Computed values

r2SCAN with semicore states predicts that an O atom (bonded to 1 In, 1 Ga and 1 Zn at 1.84 to 2.02 Å) in amorphous InGaZnO4 quenched at 270 K/ps (quenched structure 7, no defects) (remark: such values missed their lab check; a learned potential made the glass) has a NQCC C_Q for ¹⁷O of 5.03 MHz.